First-principles data

| Crystal | Case | Functional | Remark | Maxwellian electron-impact ionization rate coefficient at Te = 2 eV [m³/s] | Maxwellian electron-impact ionization rate coefficient at Te = 3 eV [m³/s] | Maxwellian electron-impact ionization rate coefficient at Te = 5 eV [m³/s] | Maxwellian electron-impact ionization rate coefficient at Te = 10 eV [m³/s] |
|---|---|---|---|---|---|---|---|
| gaseous TiCl2(NEtMe) | name: dichloro(ethylmethylamido)titanium | binary-encounter-Bethe (BEB) theory on G0W0 levels//ωB97X-D3(BJ) | not checked against measurements | 5.2e-16 | 4.4e-15 | 2.9e-14 | 1.5e-13 |
| gaseous Si(OMe)3(Me-amd) | name: (N,N'-dimethylacetamidinato)trimethoxysilane | binary-encounter-Bethe (BEB) theory on G0W0 levels//ωB97X-D3(BJ) | not checked against measurements | 7.9e-16 | 6.2e-15 | 4e-14 | 2.2e-13 |
| gaseous Se(SMe)2 | name: bis(methanethiolato)selenium | binary-encounter-Bethe (BEB) theory on G0W0 levels//ωB97X-D3(BJ) | not checked against measurements | 9.6e-16 | 6.4e-15 | 3.5e-14 | 1.6e-13 |
| gaseous GaMe(OAc) | name: (acetato)(methyl)gallium | binary-encounter-Bethe (BEB) theory on G0W0 levels//ωB97X-D3(BJ) | not checked against measurements | 4.4e-16 | 3e-15 | 1.8e-14 | 9.3e-14 |
| gaseous Ge(SiH3)4 | name: tetrakis(silyl)germane | binary-encounter-Bethe (BEB) theory on G0W0 levels//ωB97X-D3(BJ) | not checked against measurements | 7.9e-16 | 6.3e-15 | 4e-14 | 1.9e-13 |
| gaseous CoF(NH2) | name: amidofluorocobalt | binary-encounter-Bethe (BEB) theory on G0W0 levels//ωB97X-D3(BJ) | not checked against measurements | 1.5e-16 | 1.2e-15 | 8.4e-15 | 4.6e-14 |
| gaseous CoEt(CO)4 | name: tetracarbonyl(ethyl)cobalt | binary-encounter-Bethe (BEB) theory on Hartree-Fock orbitals with an ωB97M-V threshold | not checked against measurements; its ionization threshold is unsure | 3.4e-16 | 2.5e-15 | 1.6e-14 | 9.5e-14 |
| gaseous WSCl3 | name: trichlorosulfidotungsten | binary-encounter-Bethe (BEB) theory on G0W0 levels//ωB97X-D3(BJ) | not checked against measurements | 5.4e-16 | 4.3e-15 | 2.8e-14 | 1.4e-13 |
| gaseous Ge(O)H | name: hydridooxogermanium | binary-encounter-Bethe (BEB) theory on G0W0 levels//ωB97X-D3(BJ) | not checked against measurements | 1.6e-16 | 1.3e-15 | 8.4e-15 | 4.2e-14 |
| gaseous SI | name: sulfur monoiodide | binary-encounter-Bethe (BEB) theory on G0W0 levels//ωB97X-D3(BJ) | not checked against measurements | 4.8e-16 | 3.4e-15 | 1.9e-14 | 8.3e-14 |
| gaseous Mo(NtBu)2F2 | name: bis(tert-butylimido)difluoromolybdenum | binary-encounter-Bethe (BEB) theory on G0W0 levels//ωB97X-D3(BJ) | not checked against measurements | 5.7e-16 | 5.2e-15 | 3.7e-14 | 2.1e-13 |
| gaseous Ga(NCO)2 | name: bis(isocyanato)gallium | binary-encounter-Bethe (BEB) theory on G0W0 levels//ωB97X-D3(BJ) | not checked against measurements | 2.1e-16 | 1.8e-15 | 1.3e-14 | 7.1e-14 |
| gaseous SiH3(hmds) | name: (bis(trimethylsilyl)amino)silane | binary-encounter-Bethe (BEB) theory on G0W0 levels//ωB97X-D3(BJ) | not checked against measurements | 6.7e-16 | 6.1e-15 | 4.3e-14 | 2.3e-13 |
| gaseous Zr(CF3)Cl3 | name: trichloro(trifluoromethyl)zirconium | binary-encounter-Bethe (BEB) theory on G0W0 levels//ωB97X-D3(BJ) | not checked against measurements | 1.9e-16 | 2.2e-15 | 1.8e-14 | 1.1e-13 |
| gaseous ScEt2(NH2) | name: amidodiethylscandium | binary-encounter-Bethe (BEB) theory on Hartree-Fock orbitals with an ωB97M-V threshold | not checked against measurements | 7.7e-16 | 5e-15 | 2.8e-14 | 1.3e-13 |
| gaseous Zr(NMe2)4 | name: tetrakis(dimethylamido)zirconium (TDMAZ) | binary-encounter-Bethe (BEB) theory on G0W0 levels//ωB97X-D3(BJ) | not checked against measurements | 1.9e-15 | 1.2e-14 | 6.5e-14 | 3e-13 |